Simulation summary

With DFT-r2SCAN, we obtain for Mg3Pt12Al intermetallic (P4/mmm) a number of 5d electrons per platinum atom in filled states of 9.0, a platinum 5d band centre (filled states only, Fermi level at zero) of -3.39 eV, a number of 3p electrons per aluminum atom in filled states of 2.1 and an aluminum 3p band centre (filled states only, Fermi level at zero) of -5.03 eV.

Calculations on MnAs3O9 (C2221) with r2SCAN+U yield a number of 2p electrons per oxygen atom in filled states of 4.9 and an occupied O 2p band center relative to the valence band maximum of -3.03 eV.